LuRu2Sn [Fm-3m] by r2SCAN meta-GGA => shear modulus G 76 GPa, Young's modulus E 199 GPa
Fe3Mn [Pm-3m] by r2SCAN meta-GGA => shear modulus G 85 GPa, Young's modulus E 216 GPa
CoFe2O10V2Zn [Pmn2_1] by r2SCAN meta-GGA => shear modulus G 41 GPa, Young's modulus E 111 GPa
Ca2Cl2S [R-3m] by r2SCAN+rVV10 => shear modulus G 15 GPa, Young's modulus E 37 GPa
Cs4SiTe4 [P-43m] by r2SCAN+rVV10 => shear modulus G 6 GPa, Young's modulus E 15 GPa
Al3Mn4Si5 [C2] by r2SCAN meta-GGA => shear modulus G 106 GPa, Young's modulus E 258 GPa
Co2N4PSi [I-4] by r2SCAN meta-GGA => shear modulus G 106 GPa, Young's modulus E 274 GPa
Mn2Tl3As2 [I4/mmm] by r2SCAN meta-GGA => shear modulus G 16 GPa, Young's modulus E 42 GPa
B2FeNb [Pnma] by r2SCAN meta-GGA => shear modulus G 187 GPa, Young's modulus E 451 GPa
MnS2 [P4_2/nmc] by r2SCAN+rVV10 => shear modulus G 7 GPa, Young's modulus E 20 GPa
MgO5Zr2 [C2/m] by r2SCAN meta-GGA => shear modulus G 78 GPa, Young's modulus E 198 GPa
NpO6Tl2 [Pbcn] by r2SCAN meta-GGA => shear modulus G 23 GPa, Young's modulus E 60 GPa
CO3Sr [P6_3/m] by r2SCAN meta-GGA => shear modulus G 12 GPa, Young's modulus E 29 GPa; vs measured: CO3Sr (strontianite (aragonite type), Pnma): shear modulus 32 GPa (single crystal, 298 K, aggregate from single-crystal stiffnesses, Brillouin spectroscopy)
CoPd14Th4Y [C2/m] by r2SCAN meta-GGA => shear modulus G 51 GPa, Young's modulus E 136 GPa
Ni2TaTe2 [Pnma] by r2SCAN+rVV10 => shear modulus G 28 GPa, Young's modulus E 72 GPa
BiSc2Te [P6_3/mmc] by r2SCAN meta-GGA => shear modulus G 38 GPa, Young's modulus E 95 GPa
NiCu [P-6m2] by r2SCAN meta-GGA => shear modulus G 74 GPa, Young's modulus E 197 GPa; vs measured: Cu0.5Ni0.5 (alloy, Fm-3m): Young's modulus 200 GPa (film, homogeneous annealed foil, (111) texture, in-plane, microtensile test)
CaHf2O5 [P21/c] by r2SCAN meta-GGA => shear modulus G 110 GPa, Young's modulus E 277 GPa
Ti2RuIr2SiO12 [Cmmm] by r2SCAN+U => shear modulus G 118 GPa, Young's modulus E 308 GPa
CoRhBi [Cmcm] by r2SCAN+rVV10 => shear modulus G 39 GPa, Young's modulus E 107 GPa
Sr3PbSe4 [Pm-3m] by r2SCAN+rVV10 => shear modulus G 29 GPa, Young's modulus E 73 GPa
BiRuTcO6 [P-31c] by r2SCAN meta-GGA => shear modulus G 57 GPa, Young's modulus E 152 GPa
N4Si2Zr [P-3m1] by r2SCAN meta-GGA => shear modulus G 82 GPa, Young's modulus E 193 GPa
Ba2Mn5N5 [I4/m] by r2SCAN meta-GGA => shear modulus G 30 GPa, Young's modulus E 78 GPa